1. ordered SnS₀.₂Te₀.₈ (Imm2), under biaxial strain of +1.5% in the (100) plane: DFT (r2SCAN) maximum distance from Sn to its first-shell neighbors 3.726 angstrom, strain perpendicular to the (100) plane -0.840 %